Simulation summary

| crystal | space group | theory | result |
|---|---|---|---|
| tetragonal perovskite CrKF<sub>3</sub> | - | r²SCAN+U | hydrostatic pressure coefficient of the energy gap -62.6 meV/GPa; computed volume deformation potential of the band gap a<sub>V</sub> 3.60 eV; computed derivative of the smallest direct gap with respect to ln V 3.44 eV; log-log slope of magnetic moment versus volume 0.05; K 57.4 GPa |
| MgGe<sub>2</sub>O<sub>5</sub> | C2/c | DFT (r2SCAN) | hydrostatic pressure coefficient of the energy gap 62.4 meV/GPa; computed volume deformation potential of the band gap a<sub>V</sub> -7.68 eV; computed derivative of the smallest direct gap with respect to ln V -7.68 eV; K 123 GPa |
| MnBaO<sub>2</sub>Se | Cmcm | DFT (r2SCAN) | hydrostatic pressure coefficient of the energy gap 9.4 meV/GPa; computed volume deformation potential of the band gap a<sub>V</sub> -0.41 eV; computed derivative of the smallest direct gap with respect to ln V -0.41 eV; log-log slope of magnetic moment versus volume 0.19; K 43.8 GPa |
| CdCu<sub>2</sub>SiSe<sub>3</sub>S | Cm | DFT (r2SCAN) | hydrostatic pressure coefficient of the energy gap 56.2 meV/GPa; computed volume deformation potential of the band gap a<sub>V</sub> -3.95 eV; computed derivative of the smallest direct gap with respect to ln V -3.95 eV; K 70.3 GPa |
| MgBa<sub>2</sub>P<sub>2</sub> | Ibam | r²SCAN+rVV10 | hydrostatic pressure coefficient of the energy gap -49.3 meV/GPa; computed volume deformation potential of the band gap a<sub>V</sub> 2.22 eV; computed derivative of the smallest direct gap with respect to ln V 2.22 eV; K 45.1 GPa |
| RhSbP | P2<sub>1</sub>/c | DFT (r2SCAN) | hydrostatic pressure coefficient of the energy gap 8.6 meV/GPa; computed volume deformation potential of the band gap a<sub>V</sub> -1.22 eV; computed derivative of the smallest direct gap with respect to ln V -2.53 eV; K 142 GPa |
| Bi<sub>2</sub>BaO<sub>6</sub> | Fddd | DFT (r2SCAN) | hydrostatic pressure coefficient of the energy gap 54.5 meV/GPa; computed volume deformation potential of the band gap a<sub>V</sub> -4.50 eV; computed derivative of the smallest direct gap with respect to ln V -4.50 eV; K 82.5 GPa |
| alpha-La<sub>2</sub>S<sub>3</sub> | - | r²SCAN+rVV10 | hydrostatic pressure coefficient of the energy gap -32.0 meV/GPa; computed volume deformation potential of the band gap a<sub>V</sub> 2.38 eV; computed derivative of the smallest direct gap with respect to ln V 2.38 eV; K 74.4 GPa |
| CoKO<sub>2</sub> | I-42d | r²SCAN+U | hydrostatic pressure coefficient of the energy gap -23.5 meV/GPa; computed volume deformation potential of the band gap a<sub>V</sub> 1.36 eV; computed derivative of the smallest direct gap with respect to ln V 1.36 eV; log-log slope of magnetic moment versus volume 0.07; K 57.8 GPa |
| Tl<sub>2</sub>KCs<sub>3</sub>H<sub>6</sub> | P-3m1 | r²SCAN+rVV10 | hydrostatic pressure coefficient of the energy gap -128 meV/GPa; computed volume deformation potential of the band gap a<sub>V</sub> 1.97 eV; computed derivative of the smallest direct gap with respect to ln V 1.14 eV; K 15.4 GPa |
| In<sub>2</sub>TeS<sub>4</sub> | I4/m | r²SCAN+rVV10 | hydrostatic pressure coefficient of the energy gap 18.4 meV/GPa; computed volume deformation potential of the band gap a<sub>V</sub> -0.47 eV; computed derivative of the smallest direct gap with respect to ln V -2.29 eV; K 25.4 GPa |
| NbTiSbO<sub>6</sub> | P-1 | DFT (r2SCAN) | hydrostatic pressure coefficient of the energy gap 14.9 meV/GPa; computed volume deformation potential of the band gap a<sub>V</sub> -1.63 eV; computed derivative of the smallest direct gap with respect to ln V -1.63 eV; K 109 GPa |